DFT results

r²SCAN run on Y₂IrPt₃Ge₄ (space group P4̄m2) finished: occupation n_4d per Y atom = 2.0, barycentre of the filled part of the Y 4d band referenced to the Fermi energy = -2.88 eV, occupation n_5d per Ir atom = 8.1, barycentre of the filled part of the Ir 5d band referenced to the Fermi energy = -3.31 eV, occupation n_5d per Pt atom = 8.9, barycentre of the filled part of the Pt 5d band referenced to the Fermi energy = -4.29 eV